Within r2SCAN+rVV10, the reaction B(C2H5)3(g) → B(C2H5)2* + C2H5* (dissociative adsorption; B(C2H5)2 goes to the N atom and C2H5 to the Ga atom) at two bonded surface atoms (bare Ga and bare N) on GaN(112̄0) (clean surface) (1.14 nm² surface cell) is found to have a new B-N bond length in the product of 1.45 Å and a new C-Ga bond length in the product of 1.98 Å.
The reaction B(C2H5)3(g) + NH2* → NH(B(C2H5)2)* + C2H6(g) (exchange with a surface group; the two bonds swap partners) at a surface Al atom on otherwise H-covered AlN(0001) surface (H on three top atoms in four, a neighbouring Al bears H, 1.00 nm² cell) was studied in r2SCAN+rVV10 (remark: the surface rearranged as it relaxed), where its new B-N bond length in the product equals 1.40 Å.